LDA against the same mixture relaxed again predicts that tetragonal Mg₂SnTe₄ (I-4, #82) (compare: mixture) has a formation energy with respect to competing phases (LDA) of 90 meV atom⁻¹.

r²SCAN gives Na2Li9MgGeV11O36 (P1) a volume of 12.6 Å³ per atom.

r²SCAN gives trigonal MgCdB (P-3m1, #164) a weighted surface energy of the Wulff shape of 0.89 J m⁻², a percentage area of the main crystallographic form in the equilibrium habit of 30 %, a flatness of the minimum-surface-energy crystal shape of 1.46, an elongation of the equilibrium morphology of 1, a Wadell sphericity of the Wulff polyhedron of 0.91 and a formation energy of a 5-nanometer particle of 0.012 eV/atom.

r²SCAN predicts that trigonal Ti₃O (P312, #149) has a compression modulus of 166 GPa.